Simulation summary

Crystal	Space group	Method	Bulk modulus [GPa]
Lu₄Sc₂CoO₁₂	P1	MACE-MPA-0 (machine-learned potential)	148